r²SCAN+rVV10 gives MoSTe in C2/m an average distance from the Mo site to the atoms in its nearest-neighbour shell of 2.427 Å.
DFT (r2SCAN) predicts that TaNbWMo3 in Pm has an average distance from the Mo site to the atoms in its nearest-neighbour shell of 2.939 Å.